First-principles data

Hf$_{3}$NbZn$_{8}$ (R3m, No. 160) | r²SCAN | log moment slope with log volume 0.86 | hydrostatic bulk modulus 129 GPa